Task: estimate the r2SCAN+rVV10 result for a short-circuited metal-insulator-metal stack (metal: Al(111), insulator: wurtzite AlN(0001)) (8 cation planes thick, fcc Al strained to fit the film, abrupt single-domain model, polarized from bottom to top, with one N vacancy in the layer of cation plane 3 from the bottom, one per 58 Å², neutral cell, planes counted from the interface that the polarization points away from) (remark: not checked against measurements; an electrode reconstructed).
Answer: band shift due to the defect at cation plane 1, relative to E_F -0.50 eV, band shift due to the defect at cation plane 2, relative to E_F -0.71 eV, band shift due to the defect at cation plane 3, relative to E_F -1.00 eV, band shift due to the defect at cation plane 4, relative to E_F -0.68 eV, band shift due to the defect at cation plane 5, relative to E_F -0.51 eV and band shift due to the defect at cation plane 6, relative to E_F -0.35 eV

Task: estimate the r2SCAN+rVV10 result for the short-circuited CoSi2/o-ZrO2/CoSi2 heterostructure (polar Pca2_1 phase, Co-terminated electrodes, all layers (001)-oriented) (8 cation planes thick, fluorite-type CoSi2 strained to fit the film, abrupt single-domain model, polarization counted from cubic fluorite, polarized from bottom to top, with one O moved from the film's outermost layer into the electrode at the top interface, one per 53 Å², neutral cell, planes counted from the interface that the polarization points away from) (remark: not checked against measurements).
Answer: band shift due to the defect at cation plane 1, relative to E_F -0.06 eV, band shift due to the defect at cation plane 2, relative to E_F -0.09 eV, band shift due to the defect at cation plane 3, relative to E_F -0.12 eV, band shift due to the defect at cation plane 4, relative to E_F -0.16 eV, band shift due to the defect at cation plane 5, relative to E_F -0.19 eV and band shift due to the defect at cation plane 6, relative to E_F -0.20 eV

Q: What does r2SCAN+rVV10 give for a short-circuited metal-insulator-metal stack (metal: W(110), insulator: wurtzite AlN(0001)) (8 cation planes thick, bcc W strained to fit the film, abrupt single-domain model, polarized from bottom to top, with one N vacancy in the layer of cation plane 5 from the bottom, one per 42 Å², neutral cell, planes counted from the interface that the polarization points away from) (remark: not checked against measurements)?
A: The band shift due to the defect at cation plane 1, relative to E_F is -0.12 eV, the band shift due to the defect at cation plane 2, relative to E_F is -0.63 eV, the band shift due to the defect at cation plane 3, relative to E_F is -1.15 eV, the band shift due to the defect at cation plane 4, relative to E_F is -1.65 eV, the band shift due to the defect at cation plane 5, relative to E_F is -2.02 eV and the band shift due to the defect at cation plane 6, relative to E_F is -1.32 eV.